| Crystal | Space group | Case | Theory | Remark | ΔE<sub>f</sub> [eV] |
|---|---|---|---|---|---|
| FeCoPt2 | Cm | neutral Co vacancy, 36-atom cell, from the pure elements | MACE-MPA-0 (machine-learned potential) | - | 1.26 |
| Pb8S3Se3Te2 | Pm | neutral F interstitial, 32-atom cell, from the pure elements | SevenNet-l3i5 (machine-learned potential) | - | -2.54 |
| Ga2Al3P5 | I-4m2 | neutral O interstitial, 50-atom cell, from the pure elements | MS0 | doubtful: it includes the strain energy of another functional's geometry | -2.08 |
| Zr4SiC2 | P21/m | neutral Si vacancy, 28-atom cell, from the pure elements | PET-OMat-S (machine-learned potential) | - | 2.61 |
| HfLi<sub>2</sub>F<sub>6</sub> | P-31m | neutral hydrogen interstitial (H<sub>i</sub>), 27-atom cell, chemical potentials of the pure elements | HSE06 hybrid DFT | doubtful: the cell's symmetry or starting geometry may have kept it from a lower structure | 4.09 |
| Rb2PdPtO4 | Pm | neutral Pt vacancy, 32-atom cell, from the pure elements | SevenNet-l3i5 (machine-learned potential) | - | 2.57 |
| AgGeAsO<sub>5</sub> | C2/c | neutral oxygen vacancy defect (Vac<sub>O</sub>) (site 2 of 3), 32-atom cell, chemical potentials of the pure elements | r²SCAN+rVV10 | - | 2.21 |
| AlZnMg<sub>6</sub> | C2/m | neutral magnesium on the aluminum site (Mg<sub>Al</sub>), 32-atom cell, chemical potentials of the pure elements | PET-MAD-S 1.6 (machine-learned potential) | - | 0.02 |
| BaPdSbO₆ | #149 | neutral H interstitial, 27-atom cell, from the pure elements | r²SCAN+rVV10 | - | -2.13 |
| ScSrSb | I4/mmm | neutral antimony on the scandium site (Sb<sub>Sc</sub>), 30-atom cell, chemical potentials of the pure elements | MS-PBEl | doubtful: it includes the strain energy of another functional's geometry | -0.37 |
| Cd<sub>7</sub>Se<sub>5</sub>Te<sub>2</sub> | I-4m2 | neutral selenium vacancy defect (Vac<sub>Se</sub>) (site 3 of 3), 28-atom cell, chemical potentials of the pure elements | GGA-PBEsol | - | 2.40 |
| Co<sub>9</sub>MoTi<sub>2</sub> | R3m | neutral cobalt vacancy defect (Vac<sub>Co</sub>) (site 2 of 3), 36-atom cell, chemical potentials of the pure elements | MACE-MPA-0 (machine-learned potential) | - | 1.68 |
| AgBa<sub>8</sub>As<sub>5</sub> | I-4 | neutral silver on the arsenic site (Ag<sub>As</sub>) (site 1 of 2), 28-atom cell, chemical potentials of the pure elements | r2SCAN meta-GGA | doubtful | 3.29 |
| Sc<sub>2</sub>LaNO<sub>2</sub> | P-3m1 | neutral nitrogen vacancy defect (Vac<sub>N</sub>), 24-atom cell, chemical potentials of the pure elements | GGA-PBEsol | - | 4.53 |
| TiNb2Sb | P42/mmc | neutral Ti-on-Nb antisite, 32-atom cell, from the pure elements | GGA-PBEsol | - | -0.15 |
| W<sub>2</sub>TaTi | P-3m1 | neutral tungsten vacancy defect (Vac<sub>W</sub>) (next to 4 Ti and 4 W), 36-atom cell, chemical potentials of the pure elements | r2SCAN meta-GGA | - | 3.86 |